r2SCAN+rVV10 run on one sodium atom on an unsupported 1H-WS2 monolayer with a pair of sulfur vacancies stacked directly above one another in the two faces, where the adatom comes to rest finished: shortest Na–S distance d_min = 3.21 Å